Calculations on the band of the twist of SiH2 bonded to Cl and Si (one mode per cell) at the reacting site after the step SiH2Cl2(g) → SiH2Cl* + Cl* (at two bonded surface atoms (bare Si and bare Si)) on otherwise hydrogen-terminated Si(110) surface (A_cell = 1.3 nm²) with PBEsol (remark: not checked against measurements; the product may have lower forms; rough, from few k-points) yield an I_IR per cell (in-plane, x + y) of 58 km/mol. Calculations on the band of the bend of CH bonded to two C (the 6th highest in wavenumber of 9 such; 3 modes per cell) at the reacting site after the step OH* + aniline → NHPh* + H2O on hydroxylated (-111) surface of monoclinic HfO₂ with 2.3 terminal OH/nm² and 2.3 bridging OH/nm² (A_cell = 1.3 nm²) with PBEsol (remark: not checked against measurements; the product may have lower forms) yield a surface-normal component of the infrared intensity per cell of 4.2 km/mol. Calculations on the band of the bend of NH bonded to two Si (the higher in wavenumber of 2 such; 3 modes per cell) at the reacting site after the step N-H* + SiH2I2 → N-SiH2I* + HI on β-Si₃N₄(0001) with 6.0 NH₂/nm² and 6.0 NH/nm² (A_cell = 1.5 nm²) with rev-vdW-DF2 (remark: not checked against measurements; the product may have lower forms) yield a surface-normal component of the infrared intensity per cell of 110 km/mol. Calculations on the band of the O-H stretch of hydrogen-bonded OH bonded to Hf and Si (one mode per cell) at the reacting site before the step O-HfCl3* + H2S → O-HfCl2(SH)* + HCl (earlier: HfCl4 binds at O-H and loses Cl as HCl) on hydroxylated α-cristobalite SiO₂(101) (single silanols, 4.9 OH/nm²) (A_cell = 1.6 nm²) with r2SCAN+rVV10 (remark: not checked against measurements) yield a surface-normal component of the infrared intensity per cell of 0.5 km/mol.